Calculated properties

Compound, Case, Theory, Remark, Result
near-interface O interstitial in HfO₂/Si(001), "0.7 Å into the Si from interface 1, the upper (001) face of Si against HfO2, bonded to 2 Si at charge 0, bonded to 1 Hf + 2 Si at charge -2", HISS, one site in one model; one charge is only metastable; the same calculation in HSE06 missed its lab check, "E_t − E_v (0/-2), Si 1.79 eV"
regular Si-Si bond plus S near the SiO₂-on-Si(001) interface, 0.2 Å into the amorphous SiO2 from interface 2, HISS, one site in one model; a metastable level in HSE06; includes a wider rearrangement of the stack; the same calculation in HSE06 missed its lab check, "E_t − E_v (+2/+1), Si 0.15 eV"
O vacancy with added OH near the Si₄O₅N₂/Si(001) interface, 0.3 Å into the amorphous Si4O5N2 from interface 1, TASK, one site in one model; a lower structure may be missing; its depth differs with its charge; the same calculation in HSE06 missed its lab check, "E_t − E_v (0/-1), Si 0.75 eV"
V_N + 2H defect close to the Si₂N₂O/Si(001) interface, 0.2 Å into the Si from interface 1, TASK, one site in one model; the passivant doesn't stay bonded at the defect; the same calculation in HSE06 missed its lab check, "E_t − E_v (+1/0), Si 0.38 eV"
O vacancy near the interface of ZrO₂/SiO₂ on Si(001), "0.4 Å into the amorphous SiO2 from interface 3, the second interface of SiO2 with ZrO2, at a site bonded to 1 Si + 2 Zr", TASK, one site in one model; a metastable level in HSE06; not converged with the cell's size; the same calculation in HSE06 missed its lab check, "E_t − E_v (+2/+1), Si 0.54 eV"
a Si vacancy near the interface of Si3N4 on Si(111), "0.7 Å into the Si from interface 1, at a site bonded to 1 N + 3 Si", HISS, one site in one model; the defect moves or rebonds away from this site; includes a wider rearrangement of the stack; the same calculation in HSE06 missed its lab check, "E_t − E_v (+2/+1), Si 0.56 eV"
silicon vacancy (V_Si) in the vicinity of the Si(001)-HfSiO₄ interface, "0.4 Å into the Si from interface 1, the upper (001) face of Si against HfSiO4, at a site bonded to 2 O + 2 Si", hybrid DFT (HSE06), one site in one model; one charge is only metastable; includes a wider rearrangement of the stack; not converged with the cell's size; this method missed its lab check, "E_t − E_v (0/-1), Si 1.55 eV; E_CBM(Si) − ε(0/-1) -0.43 eV; (0/-1) charge transition level above the VBM of amorphous HfSiO₄ 4.31 eV; E_C − E_t (0/-1, a-HfSiO₄) 1.59 eV; E_t − E_v (0/-2), Si 1.21 eV; E_CBM(Si) − ε(0/-2) -0.08 eV"
interstitial O near the interfaces of Hf₀.₅Zr₀.₅O₂ over SiO₂ on Si(001), "1.9 Å into the amorphous Hf0.5Zr0.5O2 from interface 3, the second interface of SiO2 with Hf0.5Zr0.5O2, bonded to 1 Hf + 1 O + 1 Zr at charge 0, bonded to 1 Hf + 1 Zr at charge -2", DFT (r2SCAN), one site in one model; one charge is only metastable; includes a wider rearrangement of the stack; the defect moves or rebonds away from this site; not converged with the cell's size; its depth differs with its charge; the same calculation in HSE06 missed its lab check, "E_t − E_v (0/-2), Si -1.79 eV"